First-principles data

Formula	Space group	System	Functional	Result
TaPt	P4/mmm	-	DFT (r2SCAN)	magnetic moment per atom 0.00 μ_B/atom
MoHg7As6P6O	P1	-	r²SCAN+rVV10	magnetic moment per atom 0.00 μ_B/atom
Zn2SeS	P-4m2	-	an optimally tuned hybrid (PBE-based, with a spin-orbit correction)	min. direct gap minus E_g (optimally tuned hybrid DFT) 0.00 eV
Sc9Al	P-6m2	-	DFT (r2SCAN)	volume per atom 24.2 Å³ per atom
CoPtN	P4/mmm	-	DFT (r2SCAN)	density 13.55 g cm⁻³; energy above the convex hull of competing phases 420 meV per atom; cohesion energy 4.74 eV/atom; DOS at the Fermi level 0.63 per eV per atom
Hf2(CN2)N2	P-3m1	-	the study of doping limits (r²SCAN+rVV10, against HSE06's band edges)	E_pin(p-type) − E_VBM 0.60 eV; n-type doping limit below the CBM 0.70 eV
Sr2Ca3V3O13	P-6	-	r²SCAN+U	formation energy from the elements -2.98 eV/atom
Ca3SnSe4	Pm-3m	-	r²SCAN+rVV10	magnetic moment per atom 0.00 μ_B/atom
RbSi2P3	C2/c	-	hybrid DFT (HSE06)	theoretical minimum vertical gap between the valence and conduction bands 1.75 eV
Rh5CuZnIn5	Pmn2_1	non-spin-polarized	r²SCAN+rVV10	volume per atom 15.8 Å³ per atom
Sc3GaB4	P-6m2	-	DFT (r2SCAN)	compression modulus 142 GPa
Mg4Co7Ge	Amm2	-	DFT (r2SCAN)	volume per atom 13.5 Å³ per atom